Computed values

* gaseous IrO(Me-amd)(CO), Me-amd: N,N'-dimethylacetamidinate: PBE0-D3(BJ)//ωB97X-D3(BJ) (remark: the singlet is spin-contaminated, so the true gap may be twice this; strong spin-orbit coupling is left out) singlet–triplet energy difference (singlet minus triplet) 24.2 kJ/mol